Computed values

Q: What does r²SCAN give for a neutral Mg-on-Cl antisite defect (Mg_Cl) (next to 2 Mg and 1 Mn) in a sheet of MnMg2Cl6 (27-atom cell)?
A: The net magnetic moment of the simulation cell (spin only) is 16 Bohr magnetons and the highest spin magnetic moment among all atomic sites is 4.656 Bohr magnetons.

Q: What does PBEsol give for a neutral Cl monovacancy (V_Cl) (site 2 of 2) in Tl2YRbCl6 (#146) (30-atom cell)?
A: The net magnetic moment of the simulation cell (spin only) is 1 Bohr magnetons and the highest spin magnetic moment among all atomic sites is 0.163 Bohr magnetons.

Q: What does r²SCAN give for substitutional Au on the Cd site (Au_Cd) in ZnCdSi2P4 (#82) (1 in 5)?
A: The net magnetic moment of the simulation cell (spin only) is 0.928 Bohr magnetons and the highest spin magnetic moment among all atomic sites is 0.146 Bohr magnetons.

Q: What does PBEsol+SOC give for substitutional Cu on the Si site (Cu_Si) in Mg2SiO4 (#227) (1 in 8)?
A: The net magnetic moment of the simulation cell (spin only) is 2.993 Bohr magnetons, the highest spin magnetic moment among all atomic sites is 1.011 Bohr magnetons and the largest absolute orbital contribution to an atom's magnetic moment is 0.110 Bohr magnetons.

Q: What does DD-r²SCANH give for substitutional Pt on the Mg site (Pt_Mg) in zinc-blende MgSe (#216) (1 in 27)?
A: The net magnetic moment of the simulation cell (spin only) is 2 Bohr magnetons and the highest spin magnetic moment among all atomic sites is 1.093 Bohr magnetons.

Q: What does AK13 give for a neutral F interstitial in Sr2GeO4 (P21/m) (28-atom cell)?
A: The net magnetic moment of the simulation cell (spin only) is 1 Bohr magnetons and the highest spin magnetic moment among all atomic sites is 0.479 Bohr magnetons.

Task: estimate the PBEsol result for Pb substituting for Na in Cs3Na3As2 (R-3m) (1 in 12) (remark: doubtful: the moment doesn't fit the electron count, so bands are partly filled on this k-mesh).
Answer: net magnetic moment of the simulation cell (spin only) 2.75 Bohr magnetons and highest spin magnetic moment among all atomic sites 0.404 Bohr magnetons

Task: estimate the r²SCAN result for substitutional Mo on the vanadium site (Mo_V) in V2AgScO7 (#5) (1 in 6).
Answer: net magnetic moment of the simulation cell (spin only) 1 Bohr magnetons and highest spin magnetic moment among all atomic sites 0.398 Bohr magnetons

Q: What does SOGGA give for Bi substituting for Ni in La2NiPtO6 (C2/m) (1 in 4) (remark: not the ground state)?
A: The net magnetic moment of the simulation cell (spin only) is 5 Bohr magnetons and the highest spin magnetic moment among all atomic sites is 1.374 Bohr magnetons.

Q: What does PBEsol give for a neutral Zn-on-Si antisite defect (Zn_Si) in SnZn2SiN4 (#82) (40-atom cell) (remark: doubtful)?
A: The net magnetic moment of the simulation cell (spin only) is 0.253 Bohr magnetons and the highest spin magnetic moment among all atomic sites is 0.029 Bohr magnetons.

Task: estimate the PBEsol+SOC result for a neutral vanadium monovacancy (v_V) in VMg3O4 (#221) (32-atom cell) (remark: doubtful: the moment doesn't fit the electron count, so bands are partly filled on this k-mesh).
Answer: net magnetic moment of the simulation cell (spin only) 1.313 Bohr magnetons, highest spin magnetic moment among all atomic sites 2.317 Bohr magnetons and largest absolute orbital contribution to an atom's magnetic moment 0.189 Bohr magnetons

Q: What does PBEsol give for a neutral C-on-N antisite defect (C_N) in a sheet of CuC4N2H4Cl2 (26-atom cell)?
A: The net magnetic moment of the simulation cell (spin only) is 1 Bohr magnetons and the highest spin magnetic moment among all atomic sites is 0.516 Bohr magnetons.

Task: estimate the TASK result for a neutral H interstitial defect (H_i) in HgAcO6I (#149) (27-atom cell).
Answer: net magnetic moment of the simulation cell (spin only) 1 Bohr magnetons and highest spin magnetic moment among all atomic sites 0.168 Bohr magnetons

Task: estimate the HSE03 result for a neutral W self-interstitial (W_i) in MoWV2S8 (#187) (36-atom cell).
Answer: net magnetic moment of the simulation cell (spin only) 3.091 Bohr magnetons and highest spin magnetic moment among all atomic sites 1.091 Bohr magnetons

Q: What does PBEsol give for a neutral F monovacancy (V_F) (site 4 of 4) in KSb4F13 (#82) (36-atom cell)?
A: The net magnetic moment of the simulation cell (spin only) is 1 Bohr magnetons and the highest spin magnetic moment among all atomic sites is 0.169 Bohr magnetons.

Q: What does LDA give for substitutional Cd on the In site (Cd_In) (site 2 of 2) in ε-InSe (1 in 16) (remark: doubtful)?
A: The net magnetic moment of the simulation cell (spin only) is 0.419 Bohr magnetons and the highest spin magnetic moment among all atomic sites is 0.022 Bohr magnetons.

Q: What does r²SCAN+rVV10 give for substitutional Zn on the Li site (Zn_Li) in CrLiRbO4 (#173) (1 in 6)?
A: The net magnetic moment of the simulation cell (spin only) is 1 Bohr magnetons and the highest spin magnetic moment among all atomic sites is 0.278 Bohr magnetons.

Task: estimate the MS0 result for P substituting for O (2-fold site) in InSeO3F (P21/m) (1 in 12).
Answer: net magnetic moment of the simulation cell (spin only) 1 Bohr magnetons and highest spin magnetic moment among all atomic sites 0.363 Bohr magnetons

Q: What does PBEsol+SOC give for substitutional As on the S site (As_S) (5-fold site) in Ba2SiO2S2 (#11) (1 in 8)?
A: The net magnetic moment of the simulation cell (spin only) is 0.937 Bohr magnetons, the highest spin magnetic moment among all atomic sites is 0.301 Bohr magnetons and the largest absolute orbital contribution to an atom's magnetic moment is 0.002 Bohr magnetons.

Task: estimate the HSE06 result for substitutional Cl on the S site (Cl_S) in GdSF (#129) (1 in 8) (remark: doubtful).
Answer: net magnetic moment of the simulation cell (spin only) 56.25 Bohr magnetons and highest spin magnetic moment among all atomic sites 6.877 Bohr magnetons

Q: What does LDA+U give for substitutional Mo on the Mg site (Mo_Mg) in orthorhombic MgSiN2 (1 in 8)?
A: The net magnetic moment of the simulation cell (spin only) is 2 Bohr magnetons and the highest spin magnetic moment among all atomic sites is 1.446 Bohr magnetons.

Q: What does r²SCAN+D3(BJ)-ATM give for In substituting for Hg in Sr2HgO2Br2 (C2/m) (1 in 4)?
A: The net magnetic moment of the simulation cell (spin only) is 1 Bohr magnetons and the highest spin magnetic moment among all atomic sites is 0.201 Bohr magnetons.

Task: estimate the r²SCAN result for substitutional Y on the Mg site (Y_Mg) in MgCN2 (#166) (1 in 16) (remark: doubtful).
Answer: net magnetic moment of the simulation cell (spin only) 0.480 Bohr magnetons and highest spin magnetic moment among all atomic sites 0.101 Bohr magnetons

Q: What does r²SCAN give for V substituting for Cu in Cu2HgSnTe4 (I-42m) (1 in 8) (remark: doubtful: the moment doesn't fit the electron count, so bands are partly filled on this k-mesh)?
A: The net magnetic moment of the simulation cell (spin only) is 3.53 Bohr magnetons and the highest spin magnetic moment among all atomic sites is 2.679 Bohr magnetons.

Task: estimate the r²SCAN+rVV10 result for a neutral Na vacancy in NaMnCl3 (R-3) (30-atom cell).
Answer: net magnetic moment of the simulation cell (spin only) 29 Bohr magnetons and highest spin magnetic moment among all atomic sites 4.562 Bohr magnetons

Task: estimate the LDA result for a neutral Rb monovacancy (V_Rb) in PbCdRb2 (#63) (32-atom cell) (remark: doubtful: the moment doesn't fit the electron count, so bands are partly filled on this k-mesh).
Answer: net magnetic moment of the simulation cell (spin only) 0.698 Bohr magnetons and highest spin magnetic moment among all atomic sites 0.268 Bohr magnetons

Task: estimate the r²SCAN+rVV10 result for substitutional Mn on the Sn site (Mn_Sn) in columbite-type SnO2 (25% Mn).
Answer: net magnetic moment of the simulation cell (spin only) 3 Bohr magnetons and highest spin magnetic moment among all atomic sites 2.814 Bohr magnetons

Task: estimate the PBEsol result for a neutral H interstitial defect (H_i) in ordered Cd0.4Zn0.6Te (#8) (30-atom cell).
Answer: net magnetic moment of the simulation cell (spin only) 1 Bohr magnetons

Q: What does LDA give for a neutral C monovacancy (V_C) in CoLiCs2C6N6 (#225) (32-atom cell)?
A: The net magnetic moment of the simulation cell (spin only) is 2 Bohr magnetons and the highest spin magnetic moment among all atomic sites is 1.596 Bohr magnetons.

Task: estimate the HSE06 result for a neutral Lu self-interstitial (Lu_i) in LuRa2SbO6 (#225) (30-atom cell) (remark: doubtful).
Answer: net magnetic moment of the simulation cell (spin only) 1 Bohr magnetons

Q: What does PBEsol give for substitutional Re on the Sc site (Re_Sc) in thortveitite (Sc2Si2O7) (#12) (1 in 8)?
A: The net magnetic moment of the simulation cell (spin only) is 2 Bohr magnetons.

Task: estimate the HSE06 result for substitutional Fe on the Cu site (Fe_Cu) in Cu2LiSi (#225) (1 in 16) (remark: doubtful).
Answer: net magnetic moment of the simulation cell (spin only) 3.079 Bohr magnetons